Computed values

[r²SCAN] (10-13)-oriented dinickel germanide surface (P6_3/mmc), NM calculation: γ_surf = 1.57 J m⁻²
[r²SCAN+rVV10] (0001)-oriented MgAl4O2N4H2 surface (P-3m1): γ_surf = 0.19 J m⁻²
[r²SCAN] PbHf7O16 (P1), (010) surface (remark: may be polar): γ_surf = 1.46 J m⁻²
[r²SCAN+D4] Ti2Sb3S4 (P21/m), (001) surface: γ_surf = 0.15 J m⁻²